First-principles data

r2SCAN+rVV10 run on SiMe2(NMe2)2 adsorbed on bare monoclinic HfO2(001), coverage 0.95 per nm², intact (remark: the surface is metastable, as it has a lower form; a bond of the surface opens) finished: shortest N-Hf bond length between adsorbate and surface = 2.32 Å, largest change in Si–N bond distance upon adsorption = 0.115 Å, largest change in C–N bond distance upon adsorption = 0.052 Å, largest change in Si–C bond distance upon adsorption = -0.015 Å